| formula | symmetry | system | functional | remark | specific surface energy [J/m^2] |
|---|---|---|---|---|---|
| Al3PN2 | Cmc21 | (110) surface, 10.1 Å film | PBE+D3(BJ) | doubtful: it includes the strain energy of another functional's geometry | 1.6 |